When In$_2$B$_3$N$_5$ [#119] is calculated with PET-OMat-S+D3(BJ) (machine-learned potential) (remark: doubtful: the cell is unstable against strain in DFT), the elastic modulus C$_{11}$ is 453.6 GPa, the elastic modulus C$_{12}$ is 63.02 GPa, the elastic modulus C$_{13}$ is 152.6 GPa, the elastic modulus C$_{33}$ is 457.3 GPa and the elastic modulus C$_{44}$ is -12.50 GPa.
When Mg$_3$Pt$_2$Ag [#123] is calculated with SevenNet-l3i5 (machine-learned potential), the elastic modulus C$_{11}$ is 81.65 GPa, the elastic modulus C$_{12}$ is 83.48 GPa, the elastic modulus C$_{13}$ is 81.01 GPa, the elastic modulus C$_{33}$ is 104.0 GPa and the elastic modulus C$_{44}$ is 40.01 GPa.
When BeCa3O4 [I-42m] is calculated with GGA-PBEsol (remark: doubtful: the cell is unstable against strain in DFT), the elastic modulus C$_{11}$ is 253.1 GPa, the elastic modulus C$_{12}$ is 68.06 GPa, the elastic modulus C$_{13}$ is 72.91 GPa, the elastic modulus C$_{33}$ is 66.93 GPa and the elastic modulus C$_{44}$ is 27.93 GPa.
When PbCrF6 [R-3m] is calculated with MACE-MPA-0 (machine-learned potential), the elastic modulus C$_{11}$ is 60.78 GPa, the elastic modulus C$_{12}$ is 75.43 GPa, the elastic modulus C$_{13}$ is 44.94 GPa, the elastic modulus C$_{33}$ is 81.63 GPa and the elastic modulus C$_{44}$ is 13.75 GPa.
We ran PET-OMAD-S (machine-learned potential) on Ge$_2$N$_2$O [#139] (remark: doubtful: the cell is unstable against strain in DFT) and found that its elastic modulus C$_{11}$ is 202.1 GPa, its elastic modulus C$_{12}$ is 235.8 GPa, its elastic modulus C$_{13}$ is 69.13 GPa, its elastic modulus C$_{33}$ is 344.9 GPa and its elastic modulus C$_{44}$ is 46.71 GPa.
We ran MACE-MPA-0 (machine-learned potential) on LaZnSn$_2$Si [#107] and found that its elastic modulus C$_{11}$ is 70.74 GPa, its elastic modulus C$_{12}$ is 53.56 GPa, its elastic modulus C$_{13}$ is 51.52 GPa, its elastic modulus C$_{33}$ is 72.59 GPa and its elastic modulus C$_{44}$ is 8.45 GPa.
When LiBeAs [P63/mmc] is calculated with PET-OMat-S (machine-learned potential), the elastic modulus C$_{11}$ is 54.99 GPa, the elastic modulus C$_{12}$ is 111.7 GPa, the elastic modulus C$_{13}$ is 41.90 GPa, the elastic modulus C$_{33}$ is 109.6 GPa and the elastic modulus C$_{44}$ is -9.78 GPa.
When K$_2$ScF$_5$ [#123] is calculated with GGA-PBEsol, the elastic modulus C$_{11}$ is 35.45 GPa, the elastic modulus C$_{12}$ is 4.00 GPa, the elastic modulus C$_{13}$ is 7.26 GPa, the elastic modulus C$_{33}$ is 123.2 GPa and the elastic modulus C$_{44}$ is -1.87 GPa.